Computed values

gas-phase dissociative ionization e⁻ + BMe2(StBu) → BMe2⁺ + StBu + 2 e⁻
functional: CCSD(T)//ωB97X-D3(BJ)
remark: not checked against measurements
0 K thermochemical threshold energy: 10.60 eV

InGaZnO4 (R3m) containing 1.4×10²¹ cm⁻³ of Y_In defects (11.1% of In sites), gallium and zinc occupying different crystal layers, neutral dopant superlattice, r2SCAN cell parameters of the undoped host, SOC excluded
functional: TASK on r2SCAN geometries
remark: not checked against measurements
conduction electron group velocity as a fraction of the undoped band's at the filling level for one electron per dopant atom, corrected for folding by the dopant superlattice: 1
Bloch character of the unfolded conduction band at the filling level for one electron per dopant atom: 96 %
fraction of conduction-band weight on yttrium at the level one electron per dopant would fill to: 0.6 %
fraction of the conduction band on the replaced host atom prior to doping, at the filling level for one electron per dopant: 2.8 %

Al–As bond cleavage in AlCl2(H2O)-AsH2 (a cluster model of AlAs) by HF in aqueous solution, 3 additional explicit water molecules, 1 M etchant, direct pathway without adduct formation
functional: r2SCAN-D4/SMD//B3LYP-D4
remark: this method missed its lab check; the metal has fewer neighbors than in many solids, so may react far more easily than its film; the metal may hold too few waters; ωB97M-V's barriers on metals are below measured ones
maximum Gibbs energy rise from the reactants or any minimum to a later transition state at 25 °C: 66.5 kJ/mol
per-bond log10 TST rate (rate in s⁻¹) for 1 M etchant at T = 25 °C: 1.2

a-InGaZnO (In:Ga:Zn = 2:3:1), Ga atom (bonded to 4 O; 3.85 Å from the defect) at an O vacancy (charge 0; the missing O was bonded to 2 In, 1 Ga and 1 Zn; nearest metals In at 1.9 Å, Ga at 2.2 Å, Zn at 2.4 Å, In at 2.8 Å and Ga at 3.5 Å)
functional: LAK on r2SCAN geometries
remark: such values missed their lab check; a learned potential made the glass
⁷¹Ga quadrupolar coupling constant C_Q: -15.8 MHz